{"formula": "GaAlSb2", "sg": "P3m1", "xc": "GW (G0W0@PBE)", "computed electronic band gap [eV]": 0.80}
{"formula": "ilmenite-type ZnSiO3", "sg": "R-3", "xc": "HSE03", "computed electronic band gap [eV]": 5.60}
{"formula": "InGa3Al2As6", "sg": "P3m1", "case": "+0.5% biaxial strain in the (11-20) plane", "xc": "r2SCAN+rVV10", "computed electronic band gap [eV]": 0.67}
{"formula": "HfZrO4", "sg": "P-4m2", "case": "3 GPa", "xc": "LDA", "computed electronic band gap [eV]": 4.13}
{"formula": "CsLu2CAs", "sg": "P4mm", "xc": "HSE06@PBE", "computed electronic band gap [eV]": 1.35}
{"formula": "RuNi", "sg": "R-3m", "case": "+0.8% biaxial strain in the (0001) plane", "xc": "PBE", "computed electronic band gap [eV]": 0.00}
{"formula": "Ge5Si2C3", "sg": "R3m", "case": "strained +2.4% in shear between [0001] and [11-20]", "xc": "PBE+D3(BJ)", "computed electronic band gap [eV]": 0.00}
{"formula": "YOBr", "case": "isolated sheet", "xc": "HSE06", "computed electronic band gap [eV]": 6.09}